DFT results

We ran DD-RSH-CAM with spin-orbit coupling on orthorhombic indium vanadate and found that its computed band-gap energy is 6.37 eV.

We ran r2SCAN+rVV10 on an AlNaTe₂(100) slab in I4/mcm, No. 140 and found that its surface formation energy is 0.26 J/m².